First-principles data

amorphous InGaZnO4, O atom (bonded to 1 In, 1 Ga and 2 Zn; 2.69 Å from the defect) at an O vacancy holding one H (charge -1; as H on metal; the missing O was bonded to 1 In and 3 Zn; nearest metals Zn at 1.7 Å, Zn at 1.9 Å, Zn at 2.6 Å, In at 3.1 Å and Ga at 3.3 Å)
functional: DFT-r2SCAN
remark: such values missed their lab check; a learned potential made the glass; metals trap two of the electrons, and in HSE06 such forms are almost never as stable as charge +1
¹⁷O QCC (C_Q): 2.70 MHz
asymmetry parameter of the nuclear quadrupole interaction: 0.68

bare amorphous HfO2, etch step Br2(g) → Br (on 1 Hf) + Br (on 2 Hf and 1 O) (Br2 breaking its Br-Br bond), 1.19 nm² cell
functional: HSE06-D3(BJ)//r2SCAN+rVV10
remark: not checked against measurements; one patch of a glass that a learned potential made
ΔE_rxn (separated reactants → product): -1.24 eV

Ru(0001) fully covered with fcc-site H, surface Ru atom (bonded to 3 H and 9 Ru, and to N of the adsorbate; 0.3 Å above the adsorbate-free surface's top heavy atom) beside intact adsorbed NO, coverage 0.99 per nm²
functional: r2SCAN on r2SCAN+rVV10 geometries
remark: a bond of the surface opens
ground-state q_Bader(Ru): 0.28 e
Ru Bader charge (core-hole state, incl. hole charge): -0.07 e

gaseous SOCl⁺, singlet, cation of: chlorooxosulfur
functional: ωB97X-D3(BJ)
E_ZPE: 0.151 eV

the gas-phase reaction Zn(triaz)2 → Zn(triaz) + triaz, triaz: 1,3-diisopropyltriazenido
functional: r2SCAN-D4//PBE0-D3(BJ)
remark: not checked against measurements
bond dissociation energy at 298 K (as an enthalpy): 330.1 kJ/mol

AlCl3 on clean tetragonal SrTiO3(001) with an outermost SrO layer, coverage 0.83 per nm², intact
functional: ωB97M-V//r2SCAN+rVV10
remark: not checked against measurements; the real surface's reconstruction is left out; counts from the monomer, though the vapour can be largely dimers
energy of adsorption, negative when adsorption is favorable: -4.59 eV

gas-phase dissociation GaMe3(AsH3) → GaMe3 + AsH3
functional: CCSD(T)//ωB97X-D3(BJ)
remark: not checked against measurements
ΔE_diss(0 K): 0.22 eV

nitrogen incorporated in place of oxygen in the amorphous Ga2O3 network, at an O site originally bonded to Ga at 1.84 Å, Ga at 1.84 Å, Ga at 1.91 Å, Fermi level at the conduction band minimum, against ½N2 and ½O2
functional: DD-PBE0
remark: a learned potential made the glass; not checked against measurements, and a related check on crystals missed; one site in one model; may include the glass's own relaxation
formation energy at charge +1: 7.29 eV
formation energy at charge -1: 2.16 eV

amorphous indium-zinc oxide (1:1 In:Zn), O atom (neighbours Zn at 1.96 Å (which has 5 O), Zn at 1.97 Å (4 O), Zn at 2.04 Å (4 O), In at 2.17 Å (6 O)), defect-free, quenched sample 2, 1 eV broadening, energy scale calibrated to ZnO's measured peak
functional: LAK with a full core hole on r2SCAN geometries
remark: such values missed their lab check; a learned potential made the glass
oxygen K-edge XAS onset (0.25 Mb cross-section threshold): 531.95 eV
O K-edge absorption centroid position in the 528–548 eV window: 538.58 eV
O K-edge NEXAFS peak position (1st of 3): 534.7 eV
energy position of oxygen K-edge XANES peak 2 of 3: 538.9 eV
O K-edge absorption peak energy (3rd of 3 peaks): 545.5 eV

host O atom near the interface of a-Al2O3 on a-InGa3Zn2O8, 0.3 Å into the amorphous InGa3Zn2O8 from interface 1, total charge +1, reaction: O-H → H on another O, sought towards the channel's middle
functional: HISS + transition-state theory with a kT/h prefactor
remark: one path at one site in one model; not checked against measurements
log10 of the ZPE-corrected forward rate constant in s⁻¹ at 125 °C: 10.1
log10 of the ZPE-corrected forward rate constant in s⁻¹ at 400 °C: 11.5
decadic logarithm of the ZPVE-corrected rate constant of the reverse reaction in s⁻¹ at 125 °C: 4.7
decadic logarithm of the ZPVE-corrected rate constant of the reverse reaction in s⁻¹ at 400 °C: 8.3

monoclinic HfO2(001) between Ti3AlC(001) electrodes, Ti atom (bonded to 2 C at 2.02 Å, 1 O at 2.05 Å and 2 Al at 2.83 to 2.91 Å; bonded to the added O; 2.2 Å into the electrode from the electrode's outer plane) at interstitial O (4.1 Å into the electrode from the electrode's outer plane) in a stack
functional: DFT-r2SCAN
remark: one small model of the interface; the stack's own moments are left out
q_Bader(Ti) in the ground state: 1.37 e

a free-standing (110) film of 6 cation layers cut from tetragonal (P42/nmc) ZrO2, indexed on a 3.6 × 3.6 × 5.2 Å cell, 1×2 cell, bare, held to its symmetry
functional: r2SCAN+rVV10
remark: not checked against measurements; keeps its phase only while its symmetry is held
surface stress along the 5.08 Å cell edge (tensile positive): -0.01 N/m
surface stress σ_s perpendicular to the 5.08 Å cell vector (negative if compressive): 1.02 N/m
magnitude of the surface shear stress along the 5.08 Å cell edge: 0.00 N/m